At the r²SCAN level, Co6RuNi (Pmm2) shows a mean density of states in a window of roughly ±0.2 eV centred on E$_{F}$ of 0.864 states/eV per atom, a spin polarization P close to the Fermi level of -54.20 % and a maximum local spin moment of 1.915 Bohr magnetons.
At the MS1 level, MgPd$_{5}$Cd$_{2}$ (I4/mmm, tetragonal) shows a volume of 15.9 Å3/atom.
At the PET-OMat-S (machine-learned potential) level, Ca$_{4}$LiSn$_{2}$ (R$\bar{3}$m, rhombohedral) (remark: without LO-TO splitting) shows a highest phonon wavenumber at q = 0 (without LO–TO splitting) of 243 cm-1.
According to SevenNet-l3i5 (machine-learned potential), HgAg4 (Immm) (remark: without LO-TO splitting) has a highest phonon wavenumber at q = 0 (without LO–TO splitting) of 124 cm-1.
At the PET-OMat-S (machine-learned potential) level, copper aluminum sulfide (R$\bar{3}$m, rhombohedral) shows a heat of formation of -0.72 eV per atom.
At the r²SCAN level, IrAgCoCu (P3m1) (on the lattice of IrRhCoCu) shows a mean density of states in a window of roughly ±0.2 eV centred on E$_{F}$ of 0.573 states/eV per atom, an average Fermi velocity of 4.903 10⁵ m/s, a spin polarization P close to the Fermi level of -43.19 % and a maximum local spin moment of 2.031 Bohr magnetons.
According to MACE-MPA-0 (machine-learned potential), Fe$_{2}$Rh$_{5}$Si (Pbam, orthorhombic) (remark: without LO-TO splitting) has a highest phonon wavenumber at q = 0 (without LO–TO splitting) of 341 cm-1.
At the r2SCAN+rVV10 level, V$_{2}$SSe$_{3}$ (Pmn2$_{1}$, orthorhombic) (biaxially strained by +3% in the (001) plane) shows a volume of 20.6 Å3/atom.
According to GGA-PBEsol, Cu$_{2}$HgGeSeTe$_{3}$ (Cm, monoclinic) has a volume of 26.7 Å3/atom.
At the DFT-LDA level, SnZn$_{3}$ (Pm$\bar{3}$m, cubic) shows a volume of 16.6 Å3/atom.
At the BEEF-vdW level, Fe$_{2}$Ga$_{2}$S$_{5}$ (P$\bar{3}$m1, trigonal) (remark: not the ground state) shows a mean density of states in a window of roughly ±0.2 eV centred on E$_{F}$ of 0.740 states/eV per atom, a spin polarization P close to the Fermi level of -64.14 % and a maximum local spin moment of 3.335 Bohr magnetons.
At the HSE level, NiAgPd$_{2}$In$_{2}$ (P3m1, trigonal) (biaxially strained by -2% in the (11$\bar{2}$0) plane) shows a mean density of states in a window of roughly ±0.2 eV centred on E$_{F}$ of 0.328 states/eV per atom, an E$_{strain}$ of 8.127 meV per atom and a mean in-plane normal stress in the tension-positive convention of -4.652 GPa.